Computed values

vdW-DF2 run on WTiO₄ in Pmmm finished: ΔEf = -2.9 eV per atom
HSE06@PBE run on MgP₂SnS₆, 2D form, both in-plane lattice constants changed by -0.8% finished: E_vac − E_VBM = 6.0 eV